DFT results

H-passivated Si(100)-(2×1), each dimer atom bonded to one H, reaction Si-H* + AlEt3 → Si-AlEt2* + C2H6 (ligand exchange on a hydrogen-ended surface), 1.18 nm² cell / HSE06-D3(BJ)//r2SCAN+rVV10 (remark: not checked against measurements) / E_ads before reaction (negative = bound): -0.84 eV / reaction energy ΔE, separated reactants → separated products: -1.11 eV / reaction energy ΔE, separated reactants → adsorbed products (before desorption): -1.39 eV / energy required to desorb the gaseous product: 0.28 eV
amorphous SiO2 with 4.1 OH per nm², reaction O-SiH3* + H2O → O-SiH2(OH)* + H2 (co-reactant's ligand exchange; following O-H* + SiH3(NiPr2) → O-SiH3* + HNiPr2; the grafted Si is bonded to one O of the surface), 1.45 nm² cell / ωB97M-V//r2SCAN+rVV10 (remark: not checked against measurements; one patch of a glass that a learned potential made) / E_ads before reaction (negative = bound): -0.61 eV / reaction energy ΔE, separated reactants → separated products: -1.22 eV / reaction energy ΔE, separated reactants → adsorbed products (before desorption): -1.26 eV / energy required to desorb the gaseous product: 0.04 eV